GAM gives TiV₃Rh₂Pt₂ (Fmmm) a formation enthalpy of -0.4 eV/atom. r2SCAN+rVV10 gives Ta₂V₃Mn (R3̄m) a formation enthalpy of -0.2 eV/atom. optB86b-vdW gives IrAg7 (Fm-3m) a formation enthalpy of 0.2 eV/atom. DFT-r2SCAN gives Al₂In₂GaN₅ (R3̄m) a formation enthalpy of -0.4 eV/atom. PET-MAD-S 1.6 (machine-learned potential) gives SiGe (P6₃/mmc) a formation enthalpy of 0.5 eV/atom. r2SCAN+D3(BJ) predicts that Nb3ZrS5Te3 (P3m1) has a formation enthalpy of -1.1 eV/atom. RPA@r2SCAN gives AgAuSn₂ (P4/mmm) a formation enthalpy of 0.1 eV/atom. PET-MAD-S 1.6 (machine-learned potential) predicts that Sc₆As₃TeSe₂ (C2/m) has a formation enthalpy of -1.7 eV/atom. PBEsol+D3(BJ) predicts that MgHg2ZnO4 (Cm) has a formation enthalpy of -1.2 eV/atom. PET-MAD-S 1.6 (machine-learned potential) predicts that In₅GaAs₆ (P31m) has a formation enthalpy of -0.4 eV/atom. SCAN+rVV10 predicts that In₂BaCl₂Br₂ (C2/m) has a formation enthalpy of -1.7 eV/atom. BLYP predicts that Sc2InSe (R-3m) (remark: doubtful: it includes the strain energy of another functional's geometry) has a formation enthalpy of -1.0 eV/atom. r2SCAN+SOC predicts that SrCaMgS₃ (C2/c) has a formation enthalpy of -2.1 eV/atom. PET-MAD-S 1.6 (machine-learned potential) predicts that Ti₄As₄Te₃Se (C2) has a formation enthalpy of -0.8 eV/atom. PET-OMat-S (machine-learned potential) predicts that Ta₇Al (Cmmm) has a formation enthalpy of 0.0 eV/atom. WC gives BaSrPdAg (F4̄3m) a formation enthalpy of -0.4 eV/atom. MACE-MPA-0 (machine-learned potential) predicts that ZrMoSe₄ (P6̄m2) (remark: doubtful: it includes the strain energy of another functional's geometry) has a formation enthalpy of -0.9 eV/atom. DFT-PBEsol predicts that Na₂LiAg₃C₆ (R32) has a formation enthalpy of 0.5 eV/atom. r2SCAN-L predicts that HfZrSc₂Ga₄Sb₄ (I4mm) has a formation enthalpy of -0.4 eV/atom. DFT-PBEsol predicts that Ba3Ca2Bi2O2 (P-4m2) has a formation enthalpy of -1.7 eV/atom. SevenNet-0 (machine-learned potential) predicts that Os3As2 (P-3m1) has a formation enthalpy of 0.3 eV/atom. SevenNet-0 (machine-learned potential) predicts that Rb2K3AuO2Te (Pmm2) has a formation enthalpy of -1.1 eV/atom. DFT-r2SCAN predicts that AgAu5Sn2 (I4/mmm) has a formation enthalpy of 0.0 eV/atom. DFT-r2SCAN predicts that MnNi₅ (P6̄m2) has a formation enthalpy of 0.0 eV/atom.